First-principles data

| Compound | System | Theory | Remark | Result |
|---|---|---|---|---|
| otherwise H-passivated Si(001)-(2×1) surface | gain peak (mostly the symmetric N-H stretch of NH2 bonded to Ge) in the infrared difference spectrum (after less before, reacting groups only, field normal to the surface, 20 cm-1 line width) of the step NH3(g) → NH2* + H* (at the two atoms of one dimer (bare Ge and bare Ge)), 2.4 nm² surface cell | r2SCAN+rVV10 | the product may have lower forms | harmonic vibrational frequency 3471 cm-1 |
| β-Si3N4(0001) with 6.0 NH2 and 6.0 NH per nm² | band of the bend of NH bonded to two Si (the higher in wavenumber of 2 such; one mode per cell) at the reacting site before the step N-H* + SiMe3Cl → N-SiMe2Cl* + CH4, 1.5 nm² cell | r2SCAN+rVV10 | such values missed their lab check in r2SCAN+rVV10 | harmonic vibrational frequency 1213 cm-1; harmonic frequency of the deuterated isotopologue (D replacing H) 1017 cm-1 |
| α-cristobalite SiO2(101) with a single-silanol density of 4.9 nm⁻² | band of the bend of CH bonded to two C and Ru (mixed with the C-C stretch of CH bonded to two C and Ru; the 3rd highest in wavenumber of 5 such; 2 modes per cell) at the reacting site after the step O-H* + Ru(EtCp)(dmpd) → O-Ru(EtCp)* + Hdmpd (dmpd = 2,4-dimethylpentadienyl), 1.6 nm² surface cell | rev-vdW-DF2 | such values missed their lab check in r2SCAN+rVV10; the product may have lower forms | intensity-weighted harmonic frequency ΣI_iω_i/ΣI_i 1184 cm-1 |
| HfO2(-111) (monoclinic, hydroxylated, terminal OH 2.3/nm², bridging OH 2.3/nm²) | gain peak (mostly the O-H stretch of weakly hydrogen-bonded OH bonded to Hf) in the infrared difference spectrum (after less before, reacting groups only, field normal to the surface, 20 cm-1 line width) of the step Mo(CO)6 → Mo(CO)5* + CO, 1.3 nm² surface cell | r2SCAN+rVV10 | such values missed their lab check in r2SCAN+rVV10; the product may have lower forms | harmonic vibrational frequency 3794 cm-1 |
| hydroxylated α-Al2O3(0001) slab bearing 15.3 bridging OH per square nanometer of surface | band of the bend of OH bonded to two Al and Hf (the higher in wavenumber of 2 such; 2 modes per cell) at the reacting site before the step O-H* + O-HfCl3* → (O)2HfCl2* + HCl (earlier: HfCl4 binds at O-H and loses Cl as HCl), 1.4 nm² surface cell | DFT-PBEsol | such values missed their lab check in r2SCAN+rVV10 | intensity-weighted harmonic frequency ΣI_iω_i/ΣI_i 1090 cm-1 |
| 4H-silicon carbide | C self-interstitial paired with N at an interstitial site, 4H polytype, charge -1, C1 symmetry, local vibrational mode: the 2nd highest of 7, shared by the defect's N and C | PBEsol at r2SCAN's lattice | - | harmonic frequency 1239 cm-1 |
| gaseous ZrOI2 | name: diiodooxozirconium | ωB97X-D3(BJ) | - | harmonic vibrational frequency of mode 1 of 6 (ascending order) 29 cm-1; harmonic vibrational frequency of mode 2 of 6 (ascending order) 59 cm-1; harmonic vibrational frequency of mode 3 of 6 (ascending order) 160 cm-1; harmonic vibrational frequency of mode 4 of 6 (ascending order) 199 cm-1; harmonic vibrational frequency of mode 5 of 6 (ascending order) 308 cm-1; harmonic vibrational frequency of mode 6 of 6 (ascending order) 1012 cm-1 |